Within HSE06+SOC, p-type transport in α-MgSO$_{4}$ is found to have a thermopower S with 1e+18 carriers/cm³ at 600 K of 772 μV/K, a thermopower S with 1e+19 carriers/cm³ at 600 K of 574 μV/K, a thermopower S with 1e+20 carriers/cm³ at 600 K of 378 μV/K and a thermopower S with 1e+21 carriers/cm³ at 600 K of 190 μV/K.